Computed values

revTPSS gives triclinic MoOI2Cl2 in P1, triclinic a density of electronic states g(E) within roughly 0.4 eV on either side of the Fermi level of 0.347 states/eV per atom.
PBEsol predicts that the tetragonal LaY4Al5(110) surface in P4/mmm, tetragonal (film 10.2 angstroms in thickness) has a work function Φ of 3.20 eV.
PET-MAD-S 1.6 (machine-learned potential) predicts that trigonal ordered In0.5Al0.5P0.5Sb0.5 in P3m1, trigonal has a wavenumber of the lowest-lying optical phonon at the Brillouin zone centre (negative if imaginary) of 52.58 cm-1.
OFR2 predicts that monoclinic Hf6ZrNbN8 in C2, monoclinic (remark: doubtful: it includes the strain energy of another functional's geometry) has a ΔE_f of -1.91 eV atom⁻¹.
PBEsol gives the Zn_Ga defect (4-fold site) in tetragonal Ga3S4 in I41/amd, tetragonal (on 1 of 12 sublattice sites) a substitutional energy of -0.85 eV.
PBEsol gives a (10-10) film of Zr8NO2 (thickness: approx. 12 Å, indexing: ordered cell, substitution: S for outermost O) a calculated energy band gap of 0.00 eV.
LDA gives the S_O defect in anti-K2NiF4-type Ca4Bi2O (on 1 of 5 sublattice sites) (remark: doubtful: it includes the strain energy of another functional's geometry) a substitutional energy of 2.58 eV.
LDA+U predicts that monoclinic K2PuCl6 in C2/m, monoclinic has a maximum spin magnetic moment on a single atom of 3.999 μB.